Calculations on IrCu3 (space group I4/mmm) with DFT (PBEsol) yield a density of states within about 0.2 eV of the Fermi level of 0.800 states/eV per atom, a mean Fermi velocity of 2.391 10⁵ m/s, a shear modulus (Hill average) of 62.99 GPa, a Young's modulus (Hill average) of 172.2 GPa, an elastic constant C11 of 253.3 GPa and an elastic constant C12 of 198.4 GPa.

Calculations on Mo4Cu3Pt (space group Cmm2) (with the lattice vectors of Mo4Ir3Pt) with r2SCAN meta-GGA yield a density of states within about 0.2 eV of the Fermi level of 0.624 states/eV per atom.

Calculations on Y2Pt3RhAl2 (space group P3m1) with DFT (PBEsol) yield a density of states within about 0.2 eV of the Fermi level of 0.484 states/eV per atom, a shear modulus (Hill average) of 49.51 GPa, a Young's modulus (Hill average) of 132.8 GPa, an elastic constant C11 of 213.8 GPa, an elastic constant C12 of 127.8 GPa and an elastic constant C13 of 97.15 GPa.

Calculations on ScHfZr2N (space group P4/mmm) with HSEsol+SOC yield a density of states within about 0.2 eV of the Fermi level of 0.660 states/eV per atom.